Simulation summary

TaVC2 (R-3m)
functional: r2SCAN meta-GGA
average DOS within approximately ±0.2 eV of the Fermi level: 0.389 states/eV per atom
Fermi velocity averaged over the Fermi surface: 5.086 10⁵ m/s

hcp Y(11-20) (P6_3/mmc), 10.8 Å thick layer
functional: DFT-LDA
average DOS within approximately ±0.2 eV of the Fermi level: 1.946 states/eV per atom

LaAu(010) (Cmcm), 11.4 Å thick layer
functional: r2SCAN meta-GGA
average DOS within approximately ±0.2 eV of the Fermi level: 0.908 states/eV per atom

FeCoNi(11-20) (P3m1), 4.9 Å thick layer
functional: DFT (PBEsol)
average DOS within approximately ±0.2 eV of the Fermi level: 1.240 states/eV per atom
DOS spin polarization near E_F: -67.51 %
largest local magnetic moment (spin contribution): 2.880 μB

NaPtInPb(110) (F-43m), 4.9 Å thick layer
functional: DFT (PBEsol)
average DOS within approximately ±0.2 eV of the Fermi level: 0.403 states/eV per atom

WGeSi, (100) surface slab, ~8 Å thick, outermost Ge replaced by Ti
functional: DFT (PBE)
average DOS within approximately ±0.2 eV of the Fermi level: 0.578 states/eV per atom

CoPtGeSi(100) (P2_1), 14.4 Å thick layer
functional: r2SCAN meta-GGA
average DOS within approximately ±0.2 eV of the Fermi level: 0.522 states/eV per atom

TiNb2N3(010) (Cmcm), 22.9 Å thick layer
functional: r2SCAN meta-GGA
average DOS within approximately ±0.2 eV of the Fermi level: 0.400 states/eV per atom